Computed values

[DFT-PBEsol] ZrGeO4 (zirconium orthogermanate) [I41/a, no. 88]: static dielectric constant ε0 = 18.9